First-principles data

| Compound | Symmetry | Theory | Absorption cross section per unit volume of a small sphere in water from 400 to 700 nm [μm²/μm³] | Absorption cross section per unit volume of a small sphere in water from 700 to 1350 nm [μm²/μm³] |
|---|---|---|---|---|
| SrPd4As3 | No. 123 | DFT (r2SCAN) | 22 | 8.9 |
| Sr4SbP2 | No. 122 | r²SCAN+rVV10 | 4.8 | 12 |
| SrAg3In9 | C2/m | DFT (r2SCAN) | 7.6 | 2.0 |
| IrIn5 | No. 51 | DFT (r2SCAN) | 11 | 3.3 |
| Ba4PtGa4 | No. 137 | DFT (r2SCAN) | 17 | 4.5 |
| SrRuPdGe2 | No. 119 | DFT (r2SCAN) | 16 | 7.2 |
| LaScPt2Si2 | No. 164 | DFT (r2SCAN) | 16 | 7.3 |
| ScNbCo | No. 12 | DFT (r2SCAN) | 11 | 4.5 |
| Ta2NbGa | No. 123 | DFT (r2SCAN) | 11 | 3.5 |
| V6SnAs | No. 200 | DFT (r2SCAN) | 11 | 3.5 |
| Ca2CuAl7 | P-4m2 | DFT (r2SCAN) | 9.6 | 4.9 |
| Mg2Pt2Zn3 | No. 12 | DFT (r2SCAN) | 25 | 2.7 |
| Mg2Pd3Ga | No. 65 | DFT (r2SCAN) | 36 | 2.5 |
| NdNi2Bi2 | No. 129 | DFT (r2SCAN) | 17 | 6.4 |
| V3Cr2Pd | P4/mmm | DFT (r2SCAN) | 9.0 | 4.4 |
| Rh3AgIn4 | R-3m | DFT (r2SCAN) | 23 | 6.9 |